Computed values

compound & case & functional & remark & result \\
\hline
(2×1)-reconstructed Si(100) surface with each dimer capped by one NH2 and one H and all NH2 on the same side of the row & band of the umbrella of CH3 bonded to Si (3 modes per cell) at the reacting site after the step N-H* + SiMe3(NMe2) → N-SiMe3* + HNMe2, 1.2 nm² per periodic cell & PBEsol & not checked against measurements; the product may have lower forms; rough, from few k-points & per-cell infrared absorption intensity summed over x and y in the surface plane 220 km/mol \\
SiO2 (amorphous, surface OH: 4.1 nm⁻²) & band of the Si-O stretch of OH bonded to Si (mixed with the motion of the slab's own bonds; bend of OH bonded to Si; the higher in wavenumber of 2 such; 2 modes per cell) at the reacting site before the step O-H* + O-SiMe2(NMe2)* → (O)2SiMe2* + HNMe2 (earlier: SiMe2(NMe2)2 binds at O-H and loses NMe2 as HNMe2), 1.5 nm² per periodic cell & rev-vdW-DF2 & not checked against measurements; one small patch, and a learned potential made the glass & integrated IR absorption intensity per cell, polarised along the surface normal 120 km/mol \\